DFT results

Calculations on GaAsBr in P-3m1 with r2SCAN+rVV10 yield a density-of-states mass of the electrons of 0.43 mₑ, an electron mass in the lightest direction of 0.11 mₑ, an electron mass in the heaviest direction of 15.3 mₑ, an electrons' distance to the next band at their edge of 1.01 eV, a density-of-states mass of the holes of 1.41 mₑ and a hole mass in the lightest direction of 0.44 mₑ. With r2SCAN+rVV10 with independent particles and G0W0's gap, we obtain for TeBr2Cl2 in P2/c (gap: G0W0, wavelength: 589, thickness: 500) a spread of the onset of absorption between polarisations of 0.36 eV, an absorption coefficient at 589 nm of 0.00 per μm, an electronic permittivity by independent particles of 4.79 and a Abbe number of 13.3.